First-principles data

Task: estimate the RPBE on r2SCAN geometries result for Ag diffusing by the vacancy mechanism in cubic AlRh [Pm-3m, #221] (on the Rh sublattice, in a pair with one Rh vacancy) (remark: the same calculation in r2SCAN missed its lab check; an upper bound).
Answer: activation energy of diffusion at a fixed vacancy concentration 2.94 eV

Q: What does optB86b-vdW on r2SCAN geometries give for Ca diffusing by the vacancy mechanism in hexagonal TaN [P-6m2, #187] (on the Ta sublattice, in a pair with one Ta vacancy) (remark: the same calculation in r2SCAN missed its lab check; a structure wasn't relaxed in its final electronic state)?
A: The activation energy of diffusion at a fixed vacancy concentration is 2.94 eV.

Task: estimate the RPBE on r2SCAN geometries result for Li diffusing by the vacancy mechanism in cubic RuSi [Pm-3m, #221] (on the Si sublattice, in a pair with one Si vacancy) (remark: the same calculation in r2SCAN missed its lab check; may not be converged with the cell's size).
Answer: activation energy of diffusion at a fixed vacancy concentration 2.41 eV

Task: estimate the RPBE on r2SCAN geometries result for Si diffusing by the vacancy mechanism in hexagonal MoP [P-6m2, #187] (on the Mo sublattice, in a pair with one Mo vacancy) (remark: the same calculation in r2SCAN missed its lab check; a structure wasn't relaxed in its final electronic state).
Answer: activation energy of diffusion at a fixed vacancy concentration 2.83 eV

Task: estimate the PBEsol on r2SCAN geometries result for K diffusing by the vacancy mechanism in hexagonal MoC [P-6m2, #187] (on the Mo sublattice, in a pair with one Mo vacancy) (remark: the same calculation in r2SCAN missed its lab check).
Answer: activation energy of diffusion at a fixed vacancy concentration 1.53 eV

Q: What does optB86b-vdW on r2SCAN geometries give for Hf migration by the vacancy mechanism in TaSi2 [P6222] (on Ta's site, paired with a vacancy of Ta) (remark: the same calculation in r2SCAN missed its lab check; an upper bound)?
A: The activation energy of diffusion at a fixed vacancy concentration is 5.41 eV.

Task: estimate the optB86b-vdW on r2SCAN geometries result for Ir migration by the vacancy mechanism in HfN [Fm-3m] (on N's site, paired with a vacancy of N) (remark: the same calculation in r2SCAN missed its lab check).
Answer: activation energy of diffusion at a fixed vacancy concentration 3.28 eV

Q: What does PBEsol on r2SCAN geometries give for Li diffusing by the vacancy mechanism in hexagonal HfB$_{2}$ [P6/mmm, #191] (on the Hf sublattice, in a pair with one Hf vacancy) (remark: the same calculation in r2SCAN missed its lab check; may not be converged with the cell's size)?
A: The activation energy of diffusion at a fixed vacancy concentration is 5.59 eV.

Task: estimate the optB86b-vdW on r2SCAN geometries result for Pd migration by the vacancy mechanism in Ru2Al3 [I4/mmm] (on Ru's site, paired with a vacancy of Ru) (remark: the same calculation in r2SCAN missed its lab check; an upper bound).
Answer: activation energy of diffusion at a fixed vacancy concentration 3.02 eV

Task: estimate the PBEsol on r2SCAN geometries result for Bi diffusing by the vacancy mechanism in hexagonal NbSi$_{2}$ [P6$_{2}$22, #180] (on the Si sublattice, in a pair with one Si vacancy) (remark: the same calculation in r2SCAN missed its lab check).
Answer: activation energy of diffusion at a fixed vacancy concentration 0.45 eV

Task: estimate the DFT-r2SCAN result for Zn migration by the vacancy mechanism in Ni2Al3 [P-3m1] (on Al's site, paired with a vacancy of Al) (remark: this method missed its lab check; an upper bound).
Answer: activation energy of diffusion at a fixed vacancy concentration 0.80 eV

Task: estimate the RPBE on r2SCAN geometries result for Bi diffusing by the vacancy mechanism in trigonal Nb$_{2}$N [P-31m, #162] (on the Nb sublattice, in a pair with one Nb vacancy) (remark: the same calculation in r2SCAN missed its lab check).
Answer: activation energy of diffusion at a fixed vacancy concentration 2.45 eV

Q: What does PBEsol on r2SCAN geometries give for Cd migration by the vacancy mechanism in IrSi [Pnma] (on Si's site, paired with a vacancy of Si, axes b < a < c) (remark: the same calculation in r2SCAN missed its lab check; an upper bound)?
A: The activation energy of diffusion at a fixed vacancy concentration is 1.03 eV.

Task: estimate the RPBE on r2SCAN geometries result for Co diffusing by the vacancy mechanism in orthorhombic RhSi [Pnma, #62] (replacing silicon, paired with a silicon vacancy, b the shortest and c the longest axis) (remark: the same calculation in r2SCAN missed its lab check).
Answer: activation energy of diffusion at a fixed vacancy concentration 0.38 eV

Task: estimate the DFT-r2SCAN result for Mo diffusing by the vacancy mechanism in cubic HfC [Fm-3m, #225] (on the Hf sublattice, in a pair with one Hf vacancy) (remark: this method missed its lab check; a lower path may be missing).
Answer: activation energy of diffusion at a fixed vacancy concentration 4.96 eV

Q: What does PBEsol on r2SCAN geometries give for Mn diffusing by the vacancy mechanism in cubic AlSc [Pm-3m, #221] (on the Sc sublattice, in a pair with one Sc vacancy) (remark: the same calculation in r2SCAN missed its lab check; the whole cell distorts, so it may depend on the cell's size; an upper bound)?
A: The activation energy of diffusion at a fixed vacancy concentration is 1.57 eV.